Computed values

compound & space group & method & calculated E_g [eV] \\
\hline
TaWCoRu5 & Immm & HSE06 & 0.00 \\